DFT results

monoclinic GeSi5 (space group #11) | SevenNet-0 (machine-learned potential) | volume 20.9 Å³ per atom
tetragonal NiPtTa4 (space group #124) | PBEsol | density of states within about 0.4 eV of the Fermi level 0.878 states/eV per atom | shear modulus (Hill average) 100.2 GPa | Young's modulus (Hill average) 264.2 GPa | elastic constant C11 362.6 GPa | elastic constant C12 207.8 GPa | elastic constant C13 146.2 GPa
In2Ga2Se5Te (space group Cm), sheet, 1 layer | BEEF-vdW (remark: doubtful) | electron affinity 5.32 eV
rhombohedral Co5Ir2 (space group #166) | PBEsol | lattice constant a 2.585 Å | lattice constant c 42.75 Å | density 13.68 g/cm³ | mean distance to the nearest neighbour 2.474 Å | shortest distance between two atoms 2.417 Å
rhombohedral AlGaSe3 (space group #161), (11-20) surface plane, 6.4 Å film | PBEsol (remark: doubtful: the cells may differ in a second way, such as a distortion that only some of them made, so their differences needn't come from the stated change) | electron affinity 4.83 eV
monoclinic Cu6NiPt (space group #12), (0 1 0) surface plane, 7.3 Å film | EAM (force field) | surface energy 1.85 J/m²
monoclinic Zn4PdPt (space group #12), (1 0 0) surface plane, 8.1 Å film | HSE06 | density of states within about 0.2 eV of the Fermi level 0.266 states/eV per atom
trigonal ordered InP0.5Sb0.5 (space group #156) | HSE12 | density of states within about 0.4 eV of the Fermi level 0.032 states/eV per atom